Simulation summary

According to MACE-MPA-0 (machine-learned potential), Zr2WAg [P4/mmm] has an isotropic shear modulus μ (Hill approximation) of 34.91 GPa, a Young's modulus (Voigt–Reuss–Hill average) of 94.94 GPa, a C11 of 189.8 GPa, a C12 of 106.8 GPa, a C13 of 92.41 GPa and a C33 of 111.0 GPa.

According to SevenNet-0 (machine-learned potential), CuCo4Sc5 [P4/mmm] has an isotropic shear modulus μ (Hill approximation) of 33.15 GPa, a Young's modulus (Voigt–Reuss–Hill average) of 91.51 GPa, a C11 of 172.2 GPa, a C12 of 110.9 GPa, a C13 of 106.7 GPa and a C33 of 157.6 GPa.

At the MACE-MPA-0 (machine-learned potential) level, CuInS [Pnma] (remark: doubtful: it relaxed to a cell whose proportions differ from the given one's by over 8%) shows an isotropic shear modulus μ (Hill approximation) of 14.99 GPa, a Young's modulus (Voigt–Reuss–Hill average) of 40.42 GPa, a highest zone-center phonon frequency of the computed cell of 250.5 cm⁻¹, a Poisson's ratio from the Hill-averaged bulk and shear moduli of 0.348, a polycrystalline longitudinal elastic wave velocity v_l of 3.323 km s⁻¹ and a polycrystalline transverse sound velocity of 1.602 km s⁻¹.

According to MACE-MPA-0 (machine-learned potential), Cu3Ni4Fe [P4/mmm] has an isotropic shear modulus μ (Hill approximation) of 68.40 GPa, a Young's modulus (Voigt–Reuss–Hill average) of 179.0 GPa, a C11 of 264.6 GPa, a C12 of 60.51 GPa, a C13 of 132.6 GPa and a C33 of 226.1 GPa.